First-principles data

Sc4Bi2AsTe (P2/m) was studied in r²SCAN+rVV10, where its Im ε_inter at ħω = 0.5 eV equals 6.5, its Im ε_inter at ħω = 0.75 eV equals 9.7, its Im ε_inter at ħω = 1 eV equals 11, its Im ε_inter at ħω = 1.25 eV equals 12, its Im ε_inter at ħω = 1.5 eV equals 12 and its Im ε_inter at ħω = 2 eV equals 11. AgCu2Pt9 (P4/mmm) was studied in r²SCAN, where its Im ε_inter at ħω = 0.5 eV equals 107, its Im ε_inter at ħω = 0.75 eV equals 100, its Im ε_inter at ħω = 1 eV equals 57, its Im ε_inter at ħω = 1.25 eV equals 34, its Im ε_inter at ħω = 1.5 eV equals 26 and its Im ε_inter at ħω = 2 eV equals 21. Within r²SCAN, InPd15Sc4 (P4/mmm) is found to have an Im ε_inter at ħω = 3 eV of 12 and an Im ε_inter at ħω = 5 eV of 7.0. Within r²SCAN, Ga2Sn2Y3 (Immm) is found to have an Im ε_inter at ħω = 3 eV of 13 and an Im ε_inter at ħω = 5 eV of 9.7. C3Si3V4Zr2 (C2/c) was studied in r²SCAN, where its Im ε_inter at ħω = 0.5 eV equals 82, its Im ε_inter at ħω = 0.75 eV equals 63, its Im ε_inter at ħω = 1 eV equals 47, its Im ε_inter at ħω = 1.25 eV equals 34, its Im ε_inter at ħω = 1.5 eV equals 25 and its Im ε_inter at ħω = 2 eV equals 18. Within r²SCAN, Al7Cu (Fm-3m) is found to have an Im ε_inter at ħω = 0.5 eV of 460, an Im ε_inter at ħω = 0.75 eV of 132, an Im ε_inter at ħω = 1 eV of 67, an Im ε_inter at ħω = 1.25 eV of 38, an Im ε_inter at ħω = 1.5 eV of 28 and an Im ε_inter at ħω = 2 eV of 31. Within r²SCAN, Sc2HfPd3Ge3 (Amm2) is found to have an Im ε_inter at ħω = 0.5 eV of 46, an Im ε_inter at ħω = 0.75 eV of 18, an Im ε_inter at ħω = 1 eV of 16, an Im ε_inter at ħω = 1.25 eV of 16, an Im ε_inter at ħω = 1.5 eV of 17 and an Im ε_inter at ħω = 2 eV of 18. Within r²SCAN, Co4HfMn (F-43m) is found to have an Im ε_inter at ħω = 0.5 eV of 46, an Im ε_inter at ħω = 0.75 eV of 45, an Im ε_inter at ħω = 1 eV of 60, an Im ε_inter at ħω = 1.25 eV of 48, an Im ε_inter at ħω = 1.5 eV of 33 and an Im ε_inter at ħω = 2 eV of 25. Cu2TiZn (P4/mmm) was studied in r²SCAN, where its Im ε_inter at ħω = 0.5 eV equals 49, its Im ε_inter at ħω = 0.75 eV equals 40, its Im ε_inter at ħω = 1 eV equals 25, its Im ε_inter at ħω = 1.25 eV equals 15, its Im ε_inter at ħω = 1.5 eV equals 10 and its Im ε_inter at ħω = 2 eV equals 8.7. Within r²SCAN, NbTa4W3 (Pmmm) is found to have an Im ε_inter at ħω = 3 eV of 17 and an Im ε_inter at ħω = 5 eV of 22. Within r²SCAN, Ag4MgSr (F-43m) is found to have an Im ε_inter at ħω = 0.5 eV of 97, an Im ε_inter at ħω = 0.75 eV of 40, an Im ε_inter at ħω = 1 eV of 25, an Im ε_inter at ħω = 1.25 eV of 17, an Im ε_inter at ħω = 1.5 eV of 18 and an Im ε_inter at ħω = 2 eV of 8.3. Within r²SCAN, Ag2RuV (P4/nmm) is found to have an Im ε_inter at ħω = 0.5 eV of 79, an Im ε_inter at ħω = 0.75 eV of 62, an Im ε_inter at ħω = 1 eV of 46, an Im ε_inter at ħω = 1.25 eV of 52, an Im ε_inter at ħω = 1.5 eV of 31 and an Im ε_inter at ħω = 2 eV of 24.